* SiOCH model surface of methylated a-SiO2 (2.8 Si-CH3/nm², 1.4 OH/nm²), reaction O-H* + HfCp2Me2 → O-Hf(C5H5)2Me* + CH4 (HfCp2Me2 = bis(cyclopentadienyl)dimethylhafnium), slab cell with a surface area of 1.45 nm²: r2SCAN+rVV10 (remark: one patch of a glass that a learned potential made; the slab may have a lower form) Bader charge of the reacting O atom at the transition state -1.52 e, Bader charge of the reacting H atom at the transition state 0.55 e, Bader charge of the reacting Hf atom at the transition state 2.21 e, Bader charge of the reacting C atom at the transition state -0.51 e